DFT results

cubic F1 Rb3 Se1 (space group Pm-3m) by r²SCAN+D3(BJ) → volume 30.3 Å³/atom
GaAl3Sb2As2 (space group Pmm2) by vdW-DF2 → energy of formation -0.41 eV/atom
monoclinic Al1 In3 Sb4 (space group Pm) by GW (G0W0 from HSE06) → calculated band gap 0.85 eV
orthorhombic B2 Fe2 In1 (space group Cmmm) by vdW-DF → density of states within about 0.4 eV of the Fermi level 0.439 states/eV per atom, largest spin moment on one atom 1.196 μB